First-principles data

ordered Hf0.75Zr0.25O2 (P-1) was studied in DFT-HSE06, where its theoretical minimum direct energy gap equals 5.58 eV.

Within DFT-HSE06, LiYSiO4 (P21/c) is found to have a theoretical minimum direct energy gap of 6.97 eV and a theoretical band gap with SOC of 6.97 eV.